Calculated properties

1. a-GaZnO (Ga:Zn = 5:1), O atom (bonded to 2 Ga and 1 Zn; 2.77 Å from the defect) at an O vacancy holding two H (charge 0; as two H on metals; the missing O was bonded to 3 Ga; nearest metals Ga at 1.9 Å, Ga at 2.1 Å, Ga at 2.6 Å, Ga at 3.0 Å and Ga at 3.4 Å): r²SCAN (remark: not checked against measurements; a learned potential made the glass; with the core hole its sign may differ) initial-state O 1s binding-energy shift (relative to its element's mean in the defect-free film) -0.39 eV, initial-state O 1s binding-energy shift (relative to the same atom without the defect) 0.14 eV
2. In-Ga-Zn oxide (amorphous, 1:4:1 metal atomic ratio), O atom (bonded to 3 Ga and 1 Zn; 2.61 Å from the defect) at an O vacancy holding two H (charge +2; as one H on metal and a hydroxyl; the missing O was bonded to 1 In, 1 Ga and 2 Zn; nearest metals Zn at 1.9 Å, Zn at 2.0 Å, Ga at 2.2 Å, In at 2.4 Å and Ga at 3.5 Å): HSE06 on r²SCAN geometries (remark: such values missed their lab check; a learned potential made the glass; the structure isn't a minimum in HSE06) quadrupole coupling C_Q of ¹⁷O -4.01 MHz
3. organosilica glass (SiCOH) with Si:CH3 = 3:1 (model composition Si30C10O55H30), reaction Si-O + CH3OH → Si-OCH3 + H-O of one molecule with one Si-O bond, at one 1.64 Å bond picked as typical, with the attacked Si bonded to 3 O and 1 C, and the leaving O to 2 Si at an angle of 132° to the bond: rev-vdW-DF2 on r²SCAN+rVV10 geometries (remark: the same calculation in r2SCAN+rVV10 missed its lab check on reaction energies; the glass is a bond-switching model) reaction energy (from the free gas and the empty glass, negative if favourable) 0.20 eV
4. AlN(0001) with NH2 on three in four of the top Al atoms and NH3 on the rest, recoil ejection of NH3 from the surface, kick along the outward normal to the group NH3 as a whole, which has 1 N-Al bond to the surface and whose N lies 0.61 Å below the highest atom, 1.00 nm² cell at 0 K: PBEsol on r²SCAN geometries (remark: not checked against measurements) frozen-atom removal energy (to take neutral NH3 far away with every atom frozen) 2.43 eV
5. electron-impact ion-pair formation from gas-phase ScCl2(NiPr2) giving rearranged ScCl(NiPr2)⁺ and Cl⁻: B2GP-PLYP-D3(BJ)//ωB97X-D3(BJ) (remark: not checked against measurements) thermochemical threshold energy at 0 K 7.49 eV
6. an O vacancy near the interface of amorphous Al2O3 on ZnO(11-20), 5.5 Å into the ZnO from interface 1, total charge +2, reaction: H in the O vacancy + H on a nearby anion → the vacancy + H2: r²SCAN (remark: one path at one site in one model; the reactants have a lower arrangement; not checked against measurements) forward barrier 1.07 eV, reaction energy (final less initial state) 0.66 eV
7. zinc-blende ZnS, N incorporated on the S sublattice: DD-RSH-CAM (remark: not converged with the cell's size; a lower state may be missing; this method missed its lab check) transition level above valence band (+2/0) 0.48 eV, transition level below conduction band (+2/0) 3.61 eV, transition level above valence band (0/-1) 0.79 eV, transition level below conduction band (0/-1) 3.30 eV
8. wurtzite gallium nitride (P6_3mc, #186), Fe-N pair (Fe_Ga–N_i), charge 0, spin 2, about Cs symmetry, nucleus: N with 3 Ga at 1.92 to 1.95 Å and 1 Fe at 1.99 Å, 1.99 Å from the atom with the most spin, mean of 2 alike: DD-PBE0 on HSE06 geometries isotropic ¹⁴N hyperfine coupling a 5.03 MHz, axial ¹⁴N hyperfine coupling b (A∥ = a + 2b) 0.92 MHz, quadrupole coupling eQVzz/h of ¹⁴N -0.67 MHz, net spin on the atom (in its Voronoi cell) 0.118 electrons
9. hydroxylated (-111)-oriented monoclinic HfO2 surface with 2.3 × 10¹⁴ terminal and 2.3 × 10¹⁴ bridging OH per cm², band of the bend of OH bonded to Hf (one mode per cell) at the reacting site before the step O-H* + Si(nPr)Cl3 → O-Si(nPr)Cl2* + HCl, 1.3 nm² cell: rev-vdW-DF2 (remark: such values missed their lab check in r2SCAN+rVV10) harmonic wavenumber 682 cm-1
10. CH2* on Mo(110) with C5H5 preadsorbed at 2.3 nm⁻², 1.75 nm² cell: r²SCAN+rVV10//rev-vdW-DF2 (remark: the same calculation in rev-vdW-DF2 missed its lab check on clean surfaces) formation energy (against CH4(g) and H2(g)) 0.20 eV
11. HZO (Pc, #7), F-Si pair (F_O–Si_Hf), polar orthorhombic phase, Hf and Zr in alternate (001) planes, charge -1, at a 4-fold site of O, C1 symmetry, atom: the defect's F, with 1 Hf, 2 Zr and 3 O as neighbours: r²SCAN on-site force constant (stiffest axis, with all other atoms held) 17.3 eV/Å², on-site force constant (middle axis, with all other atoms held) 7.62 eV/Å², on-site force constant (softest axis, with all other atoms held) 3.71 eV/Å²
12. MgZnO2 (Pmc21) with Nb on 3.12% of the Zn sites (6.6×10²⁰ cm⁻³), ordered alloy, periodic array of neutral dopants, at the undoped r2SCAN lattice, no spin-orbit coupling: LAK on r²SCAN geometries (remark: not checked against measurements) Fermi level above the conduction band edge (undoped host with as many electrons in rigid bands) 0.740 eV, density of states at the Fermi level (undoped host with as many electrons in rigid bands) 1.6e+21 per eV per cm³
13. zinc-blende gallium arsenide, Si-vacancy pair (Si_Ga–V_As), charge +1, spin 1/2, about Cs symmetry, nucleus: Ga with 4 As at 2.44 to 2.49 Å, 4.04 Å from the atom with the most spin, mean of 2 alike: r²SCAN on HSE06 geometries (remark: this charge is never the stable one; the isotropic part lacks core polarization; in a test radical the isotropic part was over 25% off the all-electron value) isotropic ⁶⁹Ga hyperfine coupling a 75.7 MHz, axial ⁶⁹Ga hyperfine coupling b (A∥ = a + 2b) 8.67 MHz
14. decomposition of adsorbed NbCl5 to adsorbed NbCl4 and adsorbed Cl on silicon-terminated NbSi2(10-12) with 13.7 preadsorbed silicon atoms per square nanometer, 1.53 nm² cell: harmonic transition-state theory on optB88-vdW//rev-vdW-DF2 (remark: the same calculation in rev-vdW-DF2 missed its lab check on clean surfaces' barriers; the layer has a lower arrangement that the search missed; the surface itself rearranges; may be too fast, as any rise to the separated fragments isn't counted) log10 of the reaction probability per collision from the gas (300 °C) 0.0
15. Sc-substituted ZnO (P63mc, Zn-site dopant fraction 1.39%, dopant density 5.9×10²⁰ cm⁻³), periodic array of neutral dopants, at the undoped r2SCAN lattice, no spin-orbit coupling: LAK on r²SCAN geometries (remark: not checked against measurements) Fermi level above the conduction band edge (undoped host with as many electrons in rigid bands) 0.835 eV, density of states at the Fermi level (undoped host with as many electrons in rigid bands) 1.4e+21 per eV per cm³
16. β-Si3N4(10-10) with a mixed termination of 4.5 NH2 nm⁻² and 4.5 NH nm⁻², etch step (*N)3Si(OH) + H2O(g) + H2O(g) → (*N)2Si(OH)2 + *NH + H2O(g) (H2O breaking the Si-N back bond, with a second H2O as the proton's relay), 1.32 nm² cell: HSE06-D3(BJ)//r²SCAN+rVV10 with a ωB97M-V cluster correction (remark: not checked against measurements) co-adsorption energy of both molecules before reaction (negative if bound) -1.23 eV, reaction energy (from the separated reactants to the separated products) 0.31 eV, reaction energy (from the separated reactants to the adsorbed products, before desorption) 0.00 eV